{"formula": "amorphous InGaZnO4 (cooled at 3 K/ps)", "case": "O atom (bonded to 1 In and 2 Ga; 2.70 Å from the defect) at interstitial H (charge -1; as a hydroxyl; nearest metals Ga at 2.3 Å, Zn at 2.5 Å, Zn at 2.6 Å, In at 3.0 Å and Zn at 3.1 Å)", "xc": "DFT-r2SCAN", "remark": "not checked against measurements; a learned potential made the glass; it may ionize in a larger cell; metals trap two of the electrons, and in HSE06 such forms are almost never as stable as charge +1; without the cell's charged background, about 0.2 eV higher per unit of positive charge; with the core hole its sign may differ", "initial-state O 1s binding-energy shift (relative to its element's mean in the defect-free film) [eV]": 0.25, "initial-state O 1s binding-energy shift (relative to the same atom without the defect) [eV]": 0.58}